formula, case, method, remark, E_des(etch product) [eV]
amorphous-phase ZrF₄, "reaction Zr(py)2* + 4 F* → Zr vacancy + ZrF4(py)2(g) (py = pyridine) at a top Zr atom (originally bonded to 6 F), 1.39 nm² cell", HSE06-D3(BJ)//r2SCAN+rVV10, not checked against measurements; one site of one small amorphous model, 3.84
SnF₄(001), "reaction Sn(HCOO)3* + F* → Sn vacancy + SnF(HCOO)3(g) at a top Sn atom (originally bonded to 6 F), 1.65 nm² cell", rev-vdW-DF2//r2SCAN+rVV10, not checked against measurements, 2.69
α-PdCl₂ (110), "reaction Pd(OCH3)2* → Pd vacancy + Pd(OCH3)2(g) at a top Pd atom (originally bonded to 4 Cl), 1.55 nm² cell", r2SCAN+rVV10, not checked against measurements, 5.21
CoCl2(10-14) with one added CoCl2 unit, "reaction Co(OCH3)* + Cl* → CoCl(OCH3)(g) at the added Co atom (originally bonded to 4 Cl), 1.49 nm² cell", RPBE//r2SCAN+rVV10, not checked against measurements; its electronic state is in doubt, 0.35